crystal & space group & system & theory & remark & net spin moment of the cell [μB] & largest spin moment on one atom [μB] \\
\hline
AgLaBaS$_3$ & C2/m, No. 12 & neutral lanthanum on the silver site, 36-atom simulation cell & MS1 & doubtful: the moment doesn't fit the electron count, so bands are partly filled on this k-mesh & 0.998 & 0.214 \\